DFT-r2SCAN gives an In atom (bonded to 6 O; 3.04 Å from the defect) at interstitial H (charge -1; as H on metal; nearest metals Ga at 1.6 Å, Zn at 3.0 Å, In at 3.0 Å, Zn at 3.1 Å and Ga at 3.2 Å) in amorphous InGaZnO4 (cooled at 270 K/ps) (remark: such values missed their lab check, which had only other elements; a learned potential made the glass; usually not the lowest form at this charge; includes a lasting rearrangement of the glass) a quadrupole coupling C_Q of ¹¹⁵In of 159 MHz and a field-gradient asymmetry η of 0.42.
HSE06 on r2SCAN geometries predicts that an In atom (bonded to 5 O at 2.04 to 2.23 Å) in amorphous In-Ga-Zn oxide (In:Ga:Zn = 10:1:1) (defect-free, quenched sample 4) (remark: such values missed their lab check, which had only other elements; a learned potential made the glass) has a quadrupole coupling C_Q of ¹¹⁵In of 310 MHz.